Calculated properties

Task: estimate the PBEsol ΔSCF on HSE06 geometries result for a Zr atom (bonded to 6 O at 2.04 to 2.28 Å; 3.8 Å from the defect's centre; 1.4 Å into the orthorhombic Hf0.5Zr0.5O2 from the interface) at an O vacancy with added H (charge +3; 1.4 Å into the amorphous SiO2 from the interface) in a stack of orthorhombic Hf0.5Zr0.5O2(100)/amorphous SiO2 stack (remark: atoms' shifts narrowly missed their lab check; one small model of the interface; the alloy is an ordered stand-in; includes a wider rearrangement of the stack; atoms move off their sites; the passivant doesn't stay bonded at the defect).
Answer: core-level Zr 3d binding-energy shift (relative to the mean line inside the orthorhombic Hf0.5Zr0.5O2 without the defect) 0.82 eV, initial-state part of the Zr 3d shift (relative to the mean line inside the orthorhombic Hf0.5Zr0.5O2 without the defect) 0.72 eV and final-state (screening) part of the Zr 3d shift (relative to the mean line inside the orthorhombic Hf0.5Zr0.5O2 without the defect) 0.10 eV

Task: estimate the HSE06 ΔSCF result for a Zr atom (bonded to 5 O at 1.92 to 2.28 Å; 1.8 Å from the defect's centre; 4.5 Å into the amorphous ZrO2 from the interface) at an O vacancy (charge 0; 5.7 Å into the amorphous ZrO2 from the interface) in a stack of amorphous Al2O3 with an amorphous ZrO2 overlayer (remark: atoms' shifts narrowly missed their lab check; one small model of the interface; includes a wider rearrangement of the stack).
Answer: core-level Zr 3d binding-energy shift (relative to the mean line inside the amorphous ZrO2 without the defect) -1.15 eV

Q: What does PBEsol ΔSCF on r2SCAN geometries give for a defect pair of tantalum replacing hafnium and a zirconium monovacancy in ordered Hf0.5Zr0.5O2 (space group Pc) (polar orthorhombic phase, Hf and Zr in alternate (001) planes, charge -1, atom: Zr with 6 O at 2.00 to 2.27 Å, 3.8 Å from the defect) (remark: such values missed their lab check, which had only other elements)?
A: The core-level Zr 3d binding-energy shift (relative to the perfect crystal) is -0.05 eV.

Task: estimate the HSE06 ΔSCF on r2SCAN geometries result for La on Zr's site next to interstitial F in monoclinic ZrO2 (space group P21/c) (charge -2, atom: Zr with 7 O at 2.01 to 2.32 Å and 1 F at 2.25 Å, 2.3 Å from the defect) (remark: such values missed their lab check, which had only other elements).
Answer: core-level Zr 3d binding-energy shift (relative to the perfect crystal) -0.36 eV